First-principles data

interstitial chlorine at the interface between C49-TiSi2(021) and Si(110), 1.19×10¹⁴ cm⁻² by r2SCAN meta-GGA (remark: another sort of site lies lower; an idealized interface; this method failed its lab check) => electron barrier 0.29 eV, hole barrier 0.49 eV
a-Ta0.9Be0.1O2.35/1L MoS2 interface by r2SCAN with hybrid band edges (remark: a learned potential made the glass; this method failed its lab check) => electron barrier 1.167 eV, hole barrier 2.209 eV
Os(0001) on LiTaO3(10−10) by r2SCAN+rVV10 with HSE06 band edges => electron barrier 1.64 eV
AuCu on top of AlN(0001) by r2SCAN with HSE06 band edges (remark: this method failed its lab check) => electron barrier 2.36 eV, hole barrier 3.24 eV
cubic LaSb(100) contact on hexagonal CdS(10-10) by r2SCAN+rVV10 with HSE06 band edges (remark: this method failed a lab check: a barrier's change between two metals on one substrate) => electron barrier 0.24 eV, hole barrier 1.95 eV
tetragonal ZrAl3(001) contact on orthorhombic Na3AgO2(001) by r2SCAN+rVV10 with HSE06 band edges (remark: this method failed a lab check: a barrier's change between two metals on one substrate) => electron barrier 0.19 eV, hole barrier 2.10 eV
Ti3Pd5 on top of ZnTe(001) by r2SCAN with HSE06 band edges (remark: this method failed its lab check) => electron barrier 1.19 eV, hole barrier 0.76 eV
Ti2Ga on Si(110) by r2SCAN with HSE06 band edges (remark: this method failed its lab check) => electron barrier 0.37 eV, hole barrier 0.75 eV
Bi(0001)/1L GaSe by r2SCAN+rVV10 with HSE06 band edges (remark: this method failed a lab check: a barrier's change between two contacts, against spectra) => electron barrier 0.667 eV, hole barrier 2.32 eV
CaSi on top of Si(100), with Se segregation by r2SCAN with HSE06 band edges (remark: this method failed its lab check) => electron barrier 0.66 eV, hole barrier 0.46 eV
Si→B substitution at the NiSi2(110)/Si(110) junction interface, 1.59×10¹⁴ cm⁻² by HSE06 hybrid DFT (remark: a nearly equal site gives another shift; an idealized interface; the same calculation in r2SCAN failed its lab check) => electron barrier 0.89 eV, hole barrier 0.26 eV
VB2 on AlGaN2(0001) by r2SCAN with HSE06 band edges (remark: this method failed its lab check) => electron barrier 2.10 eV, hole barrier 2.09 eV
WSi2 on top of F-terminated diamond(111) by r2SCAN with HSE06 band edges (remark: this method failed its lab check) => electron barrier 0.95 eV, hole barrier 4.35 eV
Sc2Pt on top of InGaP2(001) by r2SCAN with HSE06 band edges (remark: this method failed its lab check) => electron barrier 0.45 eV, hole barrier 1.29 eV
hexagonal Pr(0001) contact on cubic Rb2PtCl6(110) by r2SCAN+rVV10 with HSE06 band edges (remark: this method failed a lab check: a barrier's change between two metals on one substrate; 4f levels left out) => electron barrier 0.39 eV, hole barrier 2.62 eV
cubic LaRu2(111) contact on hexagonal LiO(0001) by r2SCAN+rVV10 with HSE06 band edges (remark: this method failed a lab check: a barrier's change between two metals on one substrate) => electron barrier 2.86 eV, hole barrier 1.50 eV
Ti on top of CdSe(000-1) by r2SCAN with HSE06 band edges (remark: this method failed a lab check: a barrier's change between two contacts on one III–V crystal; this method failed a lab check: a barrier's change between two nitrides or other such compounds on Si or Ge) => electron barrier 0.25 eV, hole barrier 1.17 eV
Cd(0001) on CaO(001) by r2SCAN+rVV10 with HSE06 band edges => electron barrier 2.85 eV
Pd(111) on SnO2(101) by r2SCAN+rVV10 with HSE06 band edges => electron barrier 0.32 eV
Cmcm NbB(010) on P21/c HfO2(11-1) by r2SCAN+rVV10 with HSE06 band edges (remark: this method failed a lab check: a barrier's change between two metals on one substrate) => electron barrier 1.47 eV, hole barrier 4.20 eV
ZrIr3 on top of 3C-SiC(100) by r2SCAN with HSE06 band edges (remark: this method failed its lab check) => electron barrier 0.52 eV, hole barrier 1.70 eV
Y5Si3 on top of InAs(110) by r2SCAN with HSE06 band edges (remark: this method failed its lab check) => electron barrier -0.48 eV, hole barrier 0.73 eV
tetragonal NbP(001) contact on tetragonal ZnF2(100) by r2SCAN+rVV10 with HSE06 band edges (remark: this method failed a lab check: a barrier's change between two metals on one substrate) => electron barrier 1.91 eV, hole barrier 4.25 eV
trigonal NiTe2(0001) contact on triclinic HfZrO4(101) [baddeleyite (-101)] by r2SCAN+rVV10 with HSE06 band edges (remark: this method failed a lab check: a barrier's change between two metals on one substrate) => electron barrier 2.55 eV, hole barrier 2.81 eV
a-Zr0.8Nb0.2O2.1/4H-SiC interface by r2SCAN with hybrid band edges (remark: a learned potential made the glass; this method failed a lab check: barrier for electrons) => electron barrier 0.04 eV
RhGe on top of SiGe(110) by r2SCAN with HSE06 band edges => electron barrier 0.82 eV, hole barrier 0.22 eV
Pd2As on top of Si(110) by r2SCAN with HSE06 band edges (remark: this method failed its lab check) => electron barrier 0.63 eV, hole barrier 0.49 eV
V(110) on SrO-terminated SrTiO3(001) by r2SCAN+rVV10 with HSE06 band edges => electron barrier 0.04 eV
YRh5 on top of 4H-SiC(0001) by r2SCAN with HSE06 band edges (remark: this method failed its lab check) => electron barrier 1.39 eV, hole barrier 1.75 eV
hexagonal WN(0001) contact on β-Zr2N2S(0001) by r2SCAN+rVV10 with HSE06 band edges (remark: this method failed a lab check: a barrier's change between two metals on one substrate) => electron barrier -0.14 eV, hole barrier 1.57 eV
V4As3 on top of CdS(10-10) by r2SCAN with HSE06 band edges (remark: this method failed its lab check) => electron barrier 0.16 eV, hole barrier 2.00 eV
monolayer ZrS2 on Ni(111) by r2SCAN+rVV10 with HSE06 band edges (remark: this method failed a lab check: a barrier's change between two contacts, against spectra) => electron barrier 0.45 eV, hole barrier 1.536 eV